Calculated properties

Formula	Space group	Functional	Conduction-band effective mass [m_e]
BaSrMo2O8	I-4m2	GGA-PBEsol	1.13